DFT results

1. Zn5Cd3S6Te2 (P3m1, No. 156): PET-OMAD-S (machine-learned potential) G_H 17.38 GPa, VRH Young's modulus 47.57 GPa, C11 89.09 GPa, C12 46.61 GPa, C13 41.42 GPa, C33 107.8 GPa